Q: What does optB86b-vdW give for rhombohedral In1 S1 Si4 [R3̄m, #166]?
A: The mean atomic volume is 22.4 Å³/atom.

Task: estimate the r2SCAN+rVV10 result for GeH6C2P2O6 [P63].
Answer: calculated density 2.28 g cm⁻³, E_hull (compound itself excluded from the hull) -2 meV per atom and E_coh 4.64 eV per atom